crystal & case & method & remark & total electron-impact ionization cross section at 8 eV [Å²] & total electron-impact ionization cross section at 10 eV [Å²] & total electron-impact ionization cross section at 12 eV [Å²] & total electron-impact ionization cross section at 15 eV [Å²] & total electron-impact ionization cross section at 20 eV [Å²] & total electron-impact ionization cross section at 30 eV [Å²] \\
\hline
gaseous GaMe(Me-amd) & name: (N,N'-dimethylacetamidinato)(methyl)gallium & binary-encounter-Bethe (BEB) theory on G0W0 levels//ωB97X-D3(BJ) & not checked against measurements & 0.316 & 1.08 & 2.08 & 4.26 & 9.11 & 15.9 \\